Relaxed structures from a DFT study of RuCp2 adsorbed on bare β-Mo2N(001)

They can include metastable forms and reference structures, such as a clean host or a free molecule. Learned potentials proposed many of the starting structures, and made any amorphous part.

A slab (C10H10Mo64N32Ru), relaxed in r2SCAN+rVV10 with the first 48 atoms held:
117
Lattice="12.0144 0 0 0 12.0144 0 0 0 27" pbc="T T F"
Mo 3.004 0 5
Mo 9.011 0 5
Mo 0 3.004 5
Mo 6.007 3.004 5
Mo 3.004 6.007 5
Mo 9.011 6.007 5
Mo 0 9.011 5
Mo 6.007 9.011 5
N 4.505 1.502 5.111
N 10.513 1.502 5.111
N 1.502 4.505 5.111
N 7.509 4.505 5.111
N 4.505 7.509 5.111
N 10.513 7.509 5.111
N 1.502 10.513 5.111
N 7.509 10.513 5.111
Mo 0 0 5.221
Mo 6.007 0 5.221
Mo 3.004 3.004 5.221
Mo 9.011 3.004 5.221
Mo 0 6.007 5.221
Mo 6.007 6.007 5.221
Mo 3.004 9.011 5.221
Mo 9.011 9.011 5.221
Mo 1.502 1.502 6.975
Mo 7.509 1.502 6.975
Mo 4.505 4.505 6.975
Mo 10.513 4.505 6.975
Mo 1.502 7.509 6.975
Mo 7.509 7.509 6.975
Mo 4.505 10.513 6.975
Mo 10.513 10.513 6.975
N 3.004 0 7.085
N 9.011 0 7.085
N 0 3.004 7.085
N 6.007 3.004 7.085
N 3.004 6.007 7.085
N 9.011 6.007 7.085
N 0 9.011 7.085
N 6.007 9.011 7.085
Mo 4.505 1.502 7.196
Mo 10.513 1.502 7.196
Mo 1.502 4.505 7.196
Mo 7.509 4.505 7.196
Mo 4.505 7.509 7.196
Mo 10.513 7.509 7.196
Mo 1.502 10.513 7.196
Mo 7.509 10.513 7.196
Mo 0.004 0.004 9.012
N 10.51 4.52 9.038
N 1.5 1.495 9.066
N 7.525 1.52 9.079
N 4.494 4.492 9.083
Mo 12.01 5.999 9.142
N 1.495 7.501 9.063
N 7.5 7.504 9.068
Mo 9.002 9.008 9.145
N 4.516 10.512 9.073
N 10.511 10.524 9.086
Mo 6.022 0.008 9.177
Mo 2.981 2.971 9.219
Mo 9.02 3.037 9.188
Mo 5.995 6.007 9.168
Mo 3.017 8.944 9.171
Mo 3.02 0.023 9.277
Mo 0.025 3.021 9.263
Mo 6.015 3.014 9.303
Mo 3.02 6.018 9.296
Mo 8.964 5.97 9.286
Mo 5.993 9.008 9.297
Mo 11.987 8.995 9.319
Mo 8.977 11.982 9.295
Mo 1.527 10.539 10.925
Mo 4.527 1.488 10.965
Mo 1.456 4.469 10.999
Mo 7.483 4.532 10.978
Mo 4.505 7.513 10.969
Mo 7.516 7.489 11.045
Mo 10.579 7.556 11.04
Mo 7.493 10.526 10.951
Mo 4.475 10.556 11.046
N 0.057 0.119 11.072
Mo 7.459 1.449 11.06
Mo 10.562 1.566 11.068
Mo 10.534 4.376 11.074
Mo 4.556 4.569 11.068
Mo 1.551 7.636 11.143
Mo 10.376 10.402 11.114
Mo 1.547 1.708 11.171
N 0.025 6 11.227
N 8.858 3.016 11.317
N 8.932 8.989 11.34
N 3.189 3.063 11.377
N 6.015 6.063 11.394
N 3.068 9.05 11.367
N 5.99 11.982 11.394
C 0.734 2.994 12.845
C 11.271 3.004 12.781
Ru 11.991 11.059 12.887
H 1.278 3.936 13.122
H 10.706 3.941 13.101
C 0.705 8.144 13.138
C 11.202 8.109 13.125
C 10.801 1.755 13.361
C 1.146 1.743 13.479
H 10.76 7.243 13.646
H 1.167 7.254 13.609
H 9.815 1.645 13.794
C 10.815 9.386 13.811
C 11.951 1.006 13.88
C 1.05 9.407 13.857
H 2.079 1.633 14.016
H 9.781 9.58 14.082
H 2.074 9.612 14.154
C 11.919 9.895 14.588
H 11.9 0.623 14.898
H 11.883 10.377 15.558

A slab (C10H10Mo64N32Ru), relaxed in r2SCAN+rVV10 with the first 48 atoms held:
117
Lattice="12.0144 0 0 0 12.0144 0 0 0 27" pbc="T T F"
Mo 3.004 0 5
Mo 9.011 0 5
Mo 0 3.004 5
Mo 6.007 3.004 5
Mo 3.004 6.007 5
Mo 9.011 6.007 5
Mo 0 9.011 5
Mo 6.007 9.011 5
N 4.505 1.502 5.111
N 10.513 1.502 5.111
N 1.502 4.505 5.111
N 7.509 4.505 5.111
N 4.505 7.509 5.111
N 10.513 7.509 5.111
N 1.502 10.513 5.111
N 7.509 10.513 5.111
Mo 0 0 5.221
Mo 6.007 0 5.221
Mo 3.004 3.004 5.221
Mo 9.011 3.004 5.221
Mo 0 6.007 5.221
Mo 6.007 6.007 5.221
Mo 3.004 9.011 5.221
Mo 9.011 9.011 5.221
Mo 1.502 1.502 6.975
Mo 7.509 1.502 6.975
Mo 4.505 4.505 6.975
Mo 10.513 4.505 6.975
Mo 1.502 7.509 6.975
Mo 7.509 7.509 6.975
Mo 4.505 10.513 6.975
Mo 10.513 10.513 6.975
N 3.004 0 7.085
N 9.011 0 7.085
N 0 3.004 7.085
N 6.007 3.004 7.085
N 3.004 6.007 7.085
N 9.011 6.007 7.085
N 0 9.011 7.085
N 6.007 9.011 7.085
Mo 4.505 1.502 7.196
Mo 10.513 1.502 7.196
Mo 1.502 4.505 7.196
Mo 7.509 4.505 7.196
Mo 4.505 7.509 7.196
Mo 10.513 7.509 7.196
Mo 1.502 10.513 7.196
Mo 7.509 10.513 7.196
N 10.508 4.52 9.042
Mo 0.021 12.007 9.047
N 1.501 1.489 9.051
N 7.52 1.519 9.081
N 4.485 4.498 9.085
Mo 11.995 6.009 9.114
N 1.494 7.505 9.052
N 7.497 7.507 9.071
Mo 3.029 8.944 9.149
N 4.515 10.509 9.072
N 10.512 10.525 9.088
Mo 6.026 -0.001 9.18
Mo 2.979 2.966 9.213
Mo 8.999 3.056 9.184
Mo 5.983 6.014 9.174
Mo 9.01 9.011 9.158
Mo 3.021 0.016 9.281
Mo 0.021 3.02 9.255
Mo 6.003 3.013 9.302
Mo 3.02 6.035 9.31
Mo 8.968 5.984 9.282
Mo 6.009 9.012 9.303
Mo 11.99 8.977 9.32
Mo 8.967 11.975 9.299
Mo 4.526 1.493 10.963
Mo 10.52 1.611 11.034
Mo 1.454 4.443 10.986
Mo 7.473 4.546 10.975
Mo 4.518 7.521 10.977
Mo 7.533 7.5 11.048
Mo 10.598 7.542 11.043
Mo 1.563 10.5 10.982
Mo 7.525 10.534 10.965
Mo 4.498 10.559 11.049
N 11.94 0.164 11.094
Mo 7.455 1.46 11.063
Mo 10.508 4.378 11.071
Mo 4.553 4.572 11.07
Mo 1.546 7.58 11.11
Mo 10.449 10.406 11.115
Mo 1.524 1.685 11.152
N 0.019 5.985 11.181
N 8.831 3.042 11.328
N 3.065 9.033 11.342
N 3.175 3.049 11.362
N 6.016 6.072 11.396
N 8.965 9 11.361
N 6 11.984 11.398
C 0.729 2.984 12.834
C 11.265 2.985 12.787
Ru 0.165 11.003 12.843
H 1.274 3.926 13.106
H 10.704 3.915 13.121
C 11.293 7.967 13.193
C 10.81 1.713 13.326
H 1.105 6.604 13.353
C 1.157 1.732 13.454
C 0.693 7.607 13.451
H 10.558 7.252 13.598
C 11.979 0.957 13.805
H 9.834 1.583 13.776
C 11.174 9.334 13.794
H 2.093 1.62 13.984
H 10.2 9.671 14.141
C 1.317 8.592 14.19
H 2.347 8.556 14.526
C 0.396 9.655 14.496
H 11.928 0.505 14.798
H 0.485 10.231 15.413

A slab (C10H10Mo64N32Ru), relaxed in rev-vdW-DF2 with the first 48 atoms held:
117
Lattice="12.0456 0 0 0 12.0456 0 0 0 27.0702" pbc="T T F"
Mo 3.012 0 5.013
Mo 9.034 0 5.013
Mo 0 3.012 5.013
Mo 6.023 3.012 5.013
Mo 3.012 6.023 5.013
Mo 9.034 6.023 5.013
Mo 0 9.034 5.013
Mo 6.023 9.034 5.013
N 4.517 1.506 5.124
N 10.54 1.506 5.124
N 1.506 4.517 5.124
N 7.529 4.517 5.124
N 4.517 7.529 5.124
N 10.54 7.529 5.124
N 1.506 10.54 5.124
N 7.529 10.54 5.124
Mo 0 0 5.235
Mo 6.023 0 5.235
Mo 3.012 3.012 5.235
Mo 9.034 3.012 5.235
Mo 0 6.023 5.235
Mo 6.023 6.023 5.235
Mo 3.012 9.034 5.235
Mo 9.034 9.034 5.235
Mo 1.506 1.506 6.993
Mo 7.529 1.506 6.993
Mo 4.517 4.517 6.993
Mo 10.54 4.517 6.993
Mo 1.506 7.529 6.993
Mo 7.529 7.529 6.993
Mo 4.517 10.54 6.993
Mo 10.54 10.54 6.993
N 3.012 0 7.103
N 9.034 0 7.103
N 0 3.012 7.103
N 6.023 3.012 7.103
N 3.012 6.023 7.103
N 9.034 6.023 7.103
N 0 9.034 7.103
N 6.023 9.034 7.103
Mo 4.517 1.506 7.215
Mo 10.54 1.506 7.215
Mo 1.506 4.517 7.215
Mo 7.529 4.517 7.215
Mo 4.517 7.529 7.215
Mo 10.54 7.529 7.215
Mo 1.506 10.54 7.215
Mo 7.529 10.54 7.215
Mo 0.006 0.004 9.067
N 1.508 1.5 9.082
N 7.54 1.519 9.103
N 4.507 4.508 9.108
N 10.538 4.528 9.066
N 1.5 7.522 9.079
N 7.521 7.524 9.095
N 4.526 10.539 9.098
N 10.537 10.547 9.107
Mo 6.035 0.005 9.2
Mo 2.991 2.985 9.236
Mo 9.039 3.036 9.207
Mo -0.001 6.015 9.186
Mo 6.012 6.023 9.193
Mo 3.024 8.975 9.189
Mo 9.027 9.027 9.171
Mo 3.026 0.022 9.296
Mo 0.024 3.026 9.282
Mo 6.029 3.02 9.324
Mo 3.022 6.035 9.318
Mo 8.99 5.987 9.303
Mo 6.01 9.03 9.318
Mo 12.021 9.018 9.335
Mo 9.007 12.019 9.31
Mo 4.545 1.492 11.005
Mo 1.47 4.477 11.043
Mo 7.506 4.543 11.017
Mo 4.515 7.536 11.01
Mo 1.531 10.56 10.969
Mo 7.516 10.55 10.992
N 0.047 0.106 11.131
Mo 7.483 1.457 11.092
Mo 10.585 1.573 11.103
Mo 10.568 4.401 11.107
Mo 4.564 4.577 11.1
Mo 7.527 7.51 11.081
Mo 10.599 7.576 11.079
Mo 10.412 10.44 11.14
Mo 4.492 10.578 11.079
Mo 1.544 1.692 11.191
Mo 1.529 7.637 11.172
N 8.896 3.026 11.336
N 0.023 6.011 11.275
N 3.183 3.057 11.388
N 6.026 6.072 11.411
N 8.963 9.014 11.364
N 3.062 9.061 11.377
N 6.01 12.013 11.411
C 11.305 3.011 12.814
C 0.741 3.004 12.87
Ru 12.03 11.07 12.942
H 10.738 3.951 13.145
H 1.292 3.953 13.15
C 0.706 8.141 13.2
C 11.235 8.12 13.176
C 10.839 1.756 13.402
C 1.159 1.754 13.509
H 1.167 7.24 13.666
H 10.769 7.236 13.661
H 9.85 1.644 13.849
C 11.999 1.011 13.916
C 1.058 9.401 13.924
C 10.844 9.388 13.871
H 2.107 1.641 14.036
H 9.801 9.583 14.138
H 2.089 9.603 14.225
C 11.953 9.899 14.65
H 11.956 0.622 14.942
H 11.917 10.381 15.629

A slab (C10H10Mo64N32Ru), relaxed in vdW-DF2 with the first 48 atoms held:
117
Lattice="12.3616 0 0 0 12.3616 0 0 0 27.7803" pbc="T T F"
Mo 3.091 0 5.144
Mo 9.271 0 5.144
Mo 0 3.091 5.144
Mo 6.181 3.091 5.144
Mo 3.091 6.181 5.144
Mo 9.271 6.181 5.144
Mo 0 9.271 5.144
Mo 6.181 9.271 5.144
N 4.635 1.545 5.259
N 10.817 1.545 5.259
N 1.545 4.635 5.259
N 7.726 4.635 5.259
N 4.635 7.726 5.259
N 10.817 7.726 5.259
N 1.545 10.817 5.259
N 7.726 10.817 5.259
Mo 0 0 5.372
Mo 6.181 0 5.372
Mo 3.091 3.091 5.372
Mo 9.271 3.091 5.372
Mo 0 6.181 5.372
Mo 6.181 6.181 5.372
Mo 3.091 9.271 5.372
Mo 9.271 9.271 5.372
Mo 1.545 1.545 7.177
Mo 7.726 1.545 7.177
Mo 4.635 4.635 7.177
Mo 10.817 4.635 7.177
Mo 1.545 7.726 7.177
Mo 7.726 7.726 7.177
Mo 4.635 10.817 7.177
Mo 10.817 10.817 7.177
N 3.091 0 7.29
N 9.271 0 7.29
N 0 3.091 7.29
N 6.181 3.091 7.29
N 3.091 6.181 7.29
N 9.271 6.181 7.29
N 0 9.271 7.29
N 6.181 9.271 7.29
Mo 4.635 1.545 7.404
Mo 10.817 1.545 7.404
Mo 1.545 4.635 7.404
Mo 7.726 4.635 7.404
Mo 4.635 7.726 7.404
Mo 10.817 7.726 7.404
Mo 1.545 10.817 7.404
Mo 7.726 10.817 7.404
N 10.831 4.646 9.339
Mo 0.008 6.179 9.311
N 1.542 7.727 9.332
N 10.802 10.814 9.338
Mo 6.187 -0.001 9.445
N 1.552 1.552 9.357
N 7.749 1.556 9.368
N 4.635 4.644 9.364
Mo 6.187 6.182 9.434
N 7.72 7.709 9.353
Mo 9.237 9.237 9.378
N 4.63 10.815 9.361
Mo 12.345 12.357 9.423
Mo 3.092 3.11 9.473
Mo 9.296 3.109 9.479
Mo 3.092 9.231 9.461
Mo 3.113 0.078 9.59
Mo 0.046 3.116 9.589
Mo 6.221 3.115 9.61
Mo 9.259 6.123 9.621
Mo 3.105 6.231 9.623
Mo 6.147 9.262 9.606
Mo 12.328 9.266 9.604
Mo 9.28 12.347 9.622
Mo 4.682 1.543 11.3
Mo 10.898 1.471 11.348
Mo 7.724 4.638 11.319
Mo 1.517 4.707 11.328
Mo 4.649 7.743 11.318
Mo 10.856 7.671 11.298
Mo 7.667 10.82 11.283
Mo 1.543 10.896 11.292
Mo 7.732 1.504 11.409
Mo 10.792 4.416 11.436
Mo 4.704 4.712 11.404
N 12.359 6.188 11.417
Mo 7.67 7.665 11.395
Mo 1.573 7.918 11.43
Mo 4.572 10.897 11.396
N 0.286 0.291 11.547
Mo 1.721 1.832 11.463
Mo 10.595 10.555 11.454
N 9.174 3.035 11.712
N 3.296 3.232 11.685
N 6.189 6.195 11.736
N 9.117 9.155 11.656
N 3.158 9.319 11.702
N 6.177 12.35 11.708
Ru 11.903 11.478 13.089
C 11.714 4.063 13.843
H 11.23 6.975 13.822
H 1.544 7.516 13.818
C 11.786 2.644 13.914
C 0.706 4.569 13.947
C 0.739 8.247 13.908
H 10.938 1.982 14.033
C 0.802 2.264 14.016
C 11.684 7.945 13.98
C 1.571 3.463 14.088
H 10.819 4.64 14.057
H 0.974 5.591 14.147
H 1.166 1.275 14.259
H 2.634 3.516 14.258
C 0.937 9.528 14.482
C 11.036 9.041 14.574
H 1.897 9.978 14.683
H 9.981 9.107 14.795
C 12.019 10.047 14.894
H 11.88 10.815 15.649
